{"formula": "Be2Fe10Sc5Y", "sg": "Imm2", "xc": "r²SCAN", "remark": "the magnetic order is undecided", "maximum local moment m_max [μ_B]": 2.49, "μ0M [T]": 0.73, "absolute spin polarisation at the Fermi level [%]": 36, "energy by which FM order is favored over the best competing order [meV per magnetic atom]": 4}
{"formula": "Co3NiSb4", "sg": "P-3m1", "xc": "r²SCAN", "shear modulus [GPa]": 70, "Young's modulus [GPa]": 175}
{"formula": "OsCa3LiO6", "sg": "R-3c", "xc": "HSE06", "magnetic moment per atom [μB/atom]": 0.00}
{"formula": "Co3H (0001)", "sg": "P63/mmc", "case": "alternative termination", "xc": "r²SCAN", "specific surface energy [J m-2]": 1.48}
{"formula": "IrAlO3", "sg": "P63/mmc", "xc": "r²SCAN", "formation energy per atom [eV/atom]": -1.96}
{"formula": "Nb3Mo2C", "sg": "C2/m", "xc": "r²SCAN", "average volume per atom [A^3/atom]": 15.2}
{"formula": "Sc2GeSb2S8", "sg": "C2/m", "case": "(20-1) surface", "xc": "r2SCAN+rVV10", "specific surface energy [J m-2]": 0.25}
{"formula": "OsScO4", "sg": "P21212", "xc": "r²SCAN", "average volume per atom [A^3/atom]": 11.3}
{"formula": "VRhOF4", "sg": "P-1", "xc": "r2SCAN+U", "formation energy per atom [eV/atom]": -2.38}
{"formula": "Hf2Si (130)", "sg": "Fddd", "xc": "r²SCAN", "specific surface energy [J m-2]": 2.32}
{"formula": "VRu2O4F2", "sg": "Pbcn", "xc": "r2SCAN+U", "average volume per atom [A^3/atom]": 10.9}
{"formula": "NiFe3", "sg": "Pm-3n", "xc": "r²SCAN", "formation energy per atom [eV/atom]": -0.03}
{"formula": "MgSiO5C", "sg": "P1", "xc": "r2SCAN+rVV10", "average volume per atom [A^3/atom]": 11.5}
{"formula": "Bi4Zn3NiSc", "sg": "R3m", "xc": "r2SCAN+rVV10", "formation energy per atom [eV/atom]": 0.00}
{"formula": "Ga2GeO5", "sg": "C2/c", "xc": "r²SCAN", "average volume per atom [A^3/atom]": 9.7}
{"formula": "In2CuSi2N5", "sg": "C2", "xc": "r²SCAN", "density [g/cc]": 5.92, "decomposition energy ΔEd (compound minus competing phases) [meV per atom]": 111, "E_coh [eV/atom]": 4.73}
{"formula": "CuHfAsSe", "sg": "P3m1", "xc": "HSE06", "calculated bandgap [eV]": 0.45}
{"formula": "Al2BeSiN4 (230)", "sg": "Pmn21", "xc": "r²SCAN", "specific surface energy [J m-2]": 2.33}
{"formula": "Mo4Be3ZnN8", "sg": "Pm", "xc": "r²SCAN", "bulk modulus B [GPa]": 282}
{"formula": "Sn4Ba3Ge2", "sg": "P-3m1", "case": "start: HSE06", "xc": "G0W0 from HSE06 with spin-orbit coupling", "G₀W₀ margin of the topological class [eV]": 0.79, "signed inversion gap at the G0W0 level (negative when bands are inverted) [eV]": -0.86, "persistent inversion energy in the single-shot GW approximation [eV]": -0.79}
{"formula": "Nb2MnN3", "sg": "P-62m", "xc": "r²SCAN", "maximum local moment m_max [μ_B]": 3.46, "μ0M [T]": 0.00, "absolute spin polarisation at the Fermi level [%]": 0.00, "energy by which FM order is favored over the best competing order [meV per magnetic atom]": -113}
{"formula": "HfNiSi", "sg": "Pnma", "case": "(112) surface, no spin", "xc": "r²SCAN", "work function Φ [eV]": 4.29}
{"formula": "Be13Si3B6C2", "sg": "I-43m", "case": "(211) surface", "xc": "r²SCAN", "remark": "may be polar", "specific surface energy [J m-2]": 2.18}
{"formula": "Ca2SnS4", "sg": "Cm", "xc": "r2SCAN+rVV10", "formation energy per atom [eV/atom]": -1.43}